Simulation summary

According to PBEsol on HSE06 geometries, substitutional N on the O site next to substitutional Mo on the In site in bixbyite indium sesquioxide (charge +1, spin 1/2, on the In site with 6 O at a mean 2.19 Å, about C1 symmetry, nucleus: O with 1 Mo at 2.00 Å and 3 In at 2.27 Å, 2.0 Å from the atom with the most spin) (remark: not a gapped ground state in this method) has an isotropic ¹⁷O HFCC of -6.22 MHz, a uniaxial hyperfine constant b of the oxygen-17 nucleus (A∥ = a + 2b) of -4.46 MHz, a quadrupolar coupling constant χ of oxygen-17 of 1.59 MHz and a spin density integrated over the atom's Voronoi cell of 0.038 electrons.
At the r2SCAN+rVV10 level, a shorted capacitor of polar (Pca21) ZrO2 (001) between W(110) electrodes (8 cation planes thick, bcc W strained to fit the film, abrupt single-domain model, polarization counted from cubic fluorite, with 1 O removed for each outermost cation at its top interface, polarized toward the top interface) (remark: not checked against measurements) shows a film-center-to-bulk ratio of out-of-plane polarization of 75 %.
At the optB88-vdW//rev-vdW-DF2 level, the dissociation of adsorbed CF3CHO into adsorbed CF3CO and H on Rh(100) (remark: the same calculation in rev-vdW-DF2 missed its lab check) shows a forward activation barrier from the adsorbed reactant of 0.14 eV and an ETS relative to the gas-phase reactant of -1.38 eV.
At the DD-RSH-CAM level, substitutional Ba on the Cd site in hexagonal cadmium selenide (remark: a further charge may be stable) shows a stable dopant charge state q (the only one) of 0.00 e.
According to PBEsol at r2SCAN's lattice, the H interstitial in zincblende zinc(II) sulfide (charge -1, C2v symmetry, local vibrational mode: the 3rd highest of 3, a bend or wag of H across its bonds to Zn and Zn) has an ω_harm (64-site cell, 1 k-point) of 789 cm^-1.
According to r2SCAN molecular dynamics, one impact of a neutral 25 eV Ar atom on HF-dosed α-quartz SiO2(0001) (9.7 geminal silanols nm⁻², 2.8 HF nm⁻²) (0° incidence, aim 0.1 Å from the highest Si atom, line of flight 1.57 Å from H at +1.6 Å and 1.78 Å from O at +1.6 Å relative to the top, T_slab = 0 K) (remark: not checked against measurements; one trajectory, not a mean) has a N_broken, slab bonds still broken between remaining atoms after relaxing of 0.00 and a number of new slab bonds among the atoms that stay, after relaxing of 0.00.
According to r2SCAN+rVV10, the reaction P=O + HCl → P(Cl)-OH of one molecule with one P=O bond in phosphosilicate glass with one P to eight Si (modelled as Si32P4O74) (at one 1.45 Å bond picked as typical, with the attacked P bonded to O at 1.45, O at 1.55, O at 1.55 and O at 1.59 Å, and the double bond's O to 1 P, in the product) (remark: the glass is a bond-switching model) has a distance from the attacked P to the double bond's O of 1.57 Å, a d(P–Cl) between the attacked atom and the Cl from the molecule of 2.18 Å, an internuclear distance r from the transferred H to the Cl of the attacking molecule of 3.58 Å and an O–H separation, O of the double bond to the transferred H of 0.98 Å.
At the B3LYP-D4/C-PCM level, the first intermediate in the aqueous cleavage of the Ge-O bond of Ge(OH)3-OSiH3 (a cluster model of SiGe's oxide) by H3PO4 (6 further explicit waters, etchant at 1 mol/L, associative path; at this point: adduct) shows a distance between the central Ge and the leaving O of 1.846 Å.
At the binary-encounter-Bethe (BEB) theory on G0W0 levels//ωB97X-D3(BJ) level, gaseous BH3 (name: borane) (remark: not checked against measurements) shows an electron energy at the ionization cross section maximum of 66 eV.
At the HSE06 level, substitutional Ti on the Ga site next to substitutional F on the O site in beta-gallia (C2/m) (charge +1, spin 1/2, on the O site with 3 Ga at a mean 1.91 Å and the Ga site with 6 O at a mean 2.00 Å, about C1 symmetry, nucleus: Ga with 4 O at 1.83 to 1.86 Å, 3.34 Å from the atom with the most spin) (remark: the sign means little, as η is near 1) shows a ⁶⁹Ga quadrupolar coupling constant CQ of 15.8 MHz and an EFG asymmetry (Vxx − Vyy)/Vzz of 0.96.
According to rev-vdW-DF2, RuCl2(CO)3* → RuCl(CO)3* + Cl* on Al/Ru-terminated RuAl(110) (remark: this method missed its lab check; the barrier may be too low, as DFT didn't follow the whole path; it probably has a faster way to split) has a forward activation barrier from the adsorbed reactant of 0.10 eV and an ETS relative to the gas-phase reactant of -4.79 eV.
At the rev-vdW-DF2 level, the dissociation of adsorbed NH3 into adsorbed NH2 and H on Mo(321) with 1.2 preadsorbed ethylbenzene molecules per nm² (1.67 nm² cell, PhEt: ethylbenzene) (remark: not checked against measurements) shows a surface reaction energy ΔE, each adsorbate in its own cell of -1.47 eV.